reaction Al(C2H5)(hfac)* → Al(hfac)* + C2H5* on Al/Cu-terminated θ-CuAl2(101), hfac: hexafluoroacetylacetonate; rev-vdW-DF2 (remark: this method missed its lab check); activation barrier from the adsorbed reactant 0.82 eV
a-Ga-Zn-O (cation ratio Ga:Zn = 2:1), O atom (bonded to 2 Ga and 1 Zn; 3.26 Å from the defect) at an O vacancy (charge 0; the missing O was bonded to 3 Ga; nearest metals Ga at 1.3 Å, Ga at 1.8 Å, Ga at 2.9 Å, Zn at 3.4 Å and Ga at 3.5 Å); LAK on r²SCAN geometries (remark: such values missed their lab check; a learned potential made the glass; includes a lasting rearrangement of the glass); quadrupole coupling C_Q of ¹⁷O 5.10 MHz
Al(CH₃)₂I* → Al(CH₃)₂* + I* step on a η2-CuAl(001) slab with Al/Cu termination, Miller indices referred to axes b < c < a; harmonic transition-state theory on optB88-vdW//rev-vdW-DF2 (remark: the same calculation in rev-vdW-DF2 missed its lab check on barriers); log10 of the forward rate constant in s⁻¹ (200 °C) 8.8; log10 of the forward rate constant in s⁻¹ (300 °C) 9.5; log10 of the forward rate constant in s⁻¹ (400 °C) 10.0; log10 of the backward rate constant in s⁻¹ (300 °C, per site at unit coverages) 9.5; log10 of the reaction probability per collision from the gas (300 °C) 0.0
aqueous MoO₂(OH)-OMoO₂OH + HF₂⁻ reaction (Mo–O cleavage, MoO₃ cluster model), 1 further explicit water, etchant at 1 mol/L, a path on which the metal first binds the new group; PBE0-D3(BJ)/SMD//B3LYP-D4 (remark: this method missed its lab check; includes the metal's uptake of water; the metal may hold too few waters; with so few waters the separated reactants lie too high, so the etchant seems too reactive; forms with a further bridge, which can be much lower, were left out); Gibbs energy of the product complex relative to the separated reactants (25 °C) -26.6 kJ/mol
4H-SiC, oxygen–titanium complex (Oᵢ–Ti(Si)), 4H polytype, charge +1, spin 1/2, on the quasi-cubic site of Si, about Cs symmetry, nucleus: O with 1 C at 1.37 Å, 1 Si at 1.69 Å and 1 Ti at 1.93 Å, part of the defect, 1.37 Å from the atom with the most spin; r²SCAN on HSE06 geometries (remark: in a test radical the isotropic part was over 25% off the all-electron value); isotropic ¹⁷O hyperfine coupling a -15.8 MHz; axial ¹⁷O hyperfine coupling b (A∥ = a + 2b) -10.9 MHz
substitutional V on the Pd site in amorphous Pd₈₀Si₂₀, mean over sites; RPBE on r²SCAN geometries (remark: not checked against measurements; a learned potential made the glass); substitution energy (against bulk V and bulk Pd) 0.40 eV
a-In–Ga–Zn–O with cation ratio In:Ga:Zn = 1:2:1, O atom (bonded to 2 In, 1 Ga and 1 Zn; 2.23 Å from the defect) at interstitial H (charge -1; as a hydroxyl; nearest metals Zn at 2.2 Å, Ga at 2.2 Å, In at 2.7 Å, Zn at 2.8 Å and Ga at 3.1 Å); DFT (r2SCAN) (remark: such values missed their lab check; a learned potential made the glass; metals trap two of the electrons, and in HSE06 such forms are almost never as stable as charge +1; the sign means little, as η is near 1); quadrupole coupling C_Q of ¹⁷O 2.52 MHz; field-gradient asymmetry η 0.96
a-In–Ga–Zn–O with cation ratio In:Ga:Zn = 3:2:1, Ga atom (bonded to 4 O; 3.87 Å from the defect) at an O vacancy (charge 0; the missing O was bonded to 1 In, 1 Ga and 1 Zn; nearest metals In at 1.8 Å, Ga at 2.5 Å, Zn at 2.6 Å, Zn at 2.7 Å and In at 3.3 Å); HSE06 on r²SCAN geometries (remark: such values missed their lab check; a learned potential made the glass; it may ionize in a larger cell); quadrupole coupling C_Q of ⁷¹Ga 10.9 MHz
added hydrogen atom in amorphous Ta₅₀Si₂₀N₃₀, in one cell, at the most stable site, with nearby atoms Ta 1.85, Ta 1.85, N 2.41 Å away, without zero-point energy; RPBE on rescaled r²SCAN geometries (remark: not checked against measurements; a learned potential made the glass); solution energy at the most stable site (per atom, from H2 gas) -0.05 eV
H_i near the a-Al₂O₃/1L-MoS₂ interface, 1.0 Å into the amorphous Al2O3 from interface 1, bonded to 1 O at charge +1, bonded to 1 S at charge -1, Fermi level at the VBM of monolayer MoS2, against H2 molecules; HSE06+D3(BJ) (remark: one site in one model; its depth differs with its charge; not checked against measurements); formation energy (charge -1) 3.23 eV
cubic ZrN (Fm-3m, no. 225), dissolved Ge, rich limits set by the pure elements or spontaneous vacancies, ignoring other compounds; DFT (r2SCAN) (remark: not checked against measurements); equilibrium activation energy of diffusion as an interstitial, from its most stable site (Zr-rich) 8.68 eV; equilibrium activation energy of diffusion as an interstitial, from its most stable site (N-rich) 8.15 eV
GaN(10-10):OH,H (one OH per top Ga, one H per top N) + 1.0 HCl nm⁻², reaction HCl(g) → HCl(surface, split or whole), 0.99 nm² cell; rev-vdW-DF2//r²SCAN+rVV10 (remark: not checked against measurements; a rebuilt layer, which a real surface needn't reach); mean reaction energy (from zero up to this coverage) -1.44 eV
TiO₂-terminated (001) surface of tetragonal SrTiO₃, bare before adsorbing 9.9 HF per nm², removal of one surface atom as H2O(g), 1.21 nm² cell; r²SCAN+rVV10 (remark: not checked against measurements; a rebuilt layer, which a real surface needn't reach; an upper bound); removal energy (at the easiest site found, with any ligands taken from the surface) 0.53 eV
gaseous BS, name: boron monosulfide; binary-encounter-Bethe (BEB) theory on G0W0 levels//ωB97X-D3(BJ) (remark: not checked against measurements); total electron-impact ionization cross section at 100 eV 5.24 Å²; total electron-impact ionization cross section at 200 eV 3.90 Å²; total electron-impact ionization cross section at 500 eV 2.18 Å²; total electron-impact ionization cross section at 1000 eV 1.29 Å²
tetragonal TiTaN₂ (I4₁/amd, no. 141), silicon incorporated on the tantalum sublattice (Si(Ta)), an ordered alloy; DFT (r2SCAN); Bader charge of Si 3.05 e; magnetic moment of Si 0 μB; relaxation volume -4.5 Å³; shortest Si-N distance 1.88 Å
amorphous In-Ga-Zn oxide (In:Ga:Zn = 1:3:2), O atom (neighbours Ga at 1.84 Å (which has 4 O), Ga at 1.87 Å (4 O), In at 2.15 Å (5 O)), defect-free, quenched sample 6, 1 eV broadening, energy scale calibrated to ZnO's measured peak; r²SCAN with half a core hole (remark: not checked against measurements; a learned potential made the glass); peak cross-section of the O K-edge absorption (1st of 2 peaks) 0.94 Mb; peak cross-section of the O K-edge absorption (2nd of 2 peaks) 1.31 Mb
the aqueous cleavage of the V-O bond of VO(OH)2-OVO(OH)2 (a cluster model of V2O5) by HCl, 3 further explicit waters, etchant at 1 mol/L, its parts already together, a path on which the metal first binds the new group; B3LYP-D4/C-PCM (remark: this method missed its lab check; the metal has fewer neighbors than in many solids, so may react far more easily than its film; the metal may hold too few waters; ωB97M-V's barriers on metals are below measured ones; forms with a further bridge, which can be much lower, were left out); Gibbs energy rise at 25 °C (between the two points that set ωB97M-V's barrier) 42.5 kJ/mol
thermal ALD of Ni on Ni(111) from Ni[CH3C(NCH3)2]2, then H₂O, doses: 10 Pa for 2 s then 100 Pa for 10 s, with 5 s purges, Me-amd: N,N'-dimethylacetamidinate; a mean-field microkinetic model on rev-vdW-DF2 (worse than guessing on published processes) (remark: this model missed its lab check; may miss an oxide, with no Hubbard U; the model has no sink for the precursor's carbon, so any that stays limits growth; no growth of Ni, with solid C favoured; that may be false, as this functional puts deposition too far uphill); net Ni growth per cycle (100 °C) 0.00 atoms/nm²; net Ni growth per cycle (200 °C) 0.00 atoms/nm²
m-HfO₂, tin–calcium complex (Sn(Hf)–Ca(Hf)), charge -2, atom: O with 1 Sn at 1.97 Å, 1 Hf at 2.04 Å and 1 Ca at 2.23 Å, 2.0 Å from the defect; r²SCAN ΔSCF (remark: such values missed their lab check); core-level O 1s binding-energy shift (relative to the same site in the perfect crystal) -0.86 eV; core-level O 1s binding-energy shift (relative to the mean over O's sites in the perfect crystal) -1.11 eV; initial-state part of the O 1s shift (relative to the same site in the perfect crystal) -0.85 eV; final-state (screening) part of the O 1s shift (relative to the same site in the perfect crystal) -0.01 eV
HF-mediated cleavage, with H₃PO₄, of the Si–N bond in the SiO_xN_y cluster Si(OSiH₃)₂(NH₂)–NHSiH₃ in aqueous solution, 3 further explicit waters, etchant at 1 mol/L, its parts already together, an alternative to the lowest path found, associative path; PBE0-D3(BJ)/SMD//B3LYP-D4 (remark: this method missed its lab check; a structure keeps a stray imaginary mode; ωB97M-V's Si-N barriers are far below those from measured etch rates); Gibbs energy barrier at 25 °C (largest rise from the reactants or any minimum reached first) 71.1 kJ/mol
cubic BN, lithium incorporated on the boron sublattice (Li(B)); hybrid DFT (HSE06); emission width at 300 K (electron capture at charge -1) 0.62 eV
theta-Al₂O₃, vacancy–nitrogen complex (V(O)–N(O)), charge 0, spin 1/2, on the O site with 3 Al at a mean 1.83 Å and the O site with 4 Al at a mean 1.93 Å, about Cs symmetry, nucleus: O with 4 Al at 1.78 to 1.99 Å, 1.78 Å from the atom with the most spin; hybrid DFT (HSE06) (remark: this charge is never the stable one); net p spin on the atom (in its PAW sphere) 0.015 electrons
boundary diffusion of Ti along the commensurate (coincidence) Ir(111)/3C-SiC(111) interface, Si termination, matched at 4:3 surface cells, rotated by 30°, SiC strained by 1.9% and 1.9%; DFT (PBEsol) (remark: the same calculation in r2SCAN missed its lab check; an idealized interface); segregation energy from its most stable site in bulk Ir (negative if bound) -0.24 eV
an O vacancy with added N near the interface of amorphous Al2O3 on ZnO(11-20), 0.5 Å into the amorphous Al2O3 from interface 1; hybrid DFT (HSE06) (remark: one site in one model; the defect moves or rebonds away from this site); net spin moment (charge state +5) 0.00 μB; length of the N atom's shortest bond, to O (charge state +5) 1.216 Å; intrinsic atomic orbital (IAO) charge of the N atom (charge state +5) 0.37 e